| compound | symmetry | case | method | remark | n(760 nm) | 760 nm birefringence |
|---|---|---|---|---|---|---|
| LiNa₂Sb | P6₃/mmc | gap: HSE06, wavelength: 760, thickness: 500 | r2SCAN with independent particles and HSE06's gap, at 760 nm | on HSE06's gap | 3.01 | 0.094 |